Simulation summary

Task: estimate the PBE+D3(BJ) result for a nanosheet of GaInO2 [R3m] (3-layer slab).
Answer: cleavage energy 0.49 J/m²

Task: estimate the PBE+D3(BJ) result for a nanosheet of GeP2Si [Cm] (2-layer slab) (remark: doubtful).
Answer: cleavage energy 0.57 J/m²

Q: What does rev-vdW-DF2 give for a nanosheet of AlScSe3 [P3m1] (number of layers: 1)?
A: The cleavage energy is 0.37 J/m².

Q: What does PBE+D3(BJ) give for a nanosheet of IPPt [P3m1] (2-layer slab)?
A: The cleavage energy is 0.81 J/m².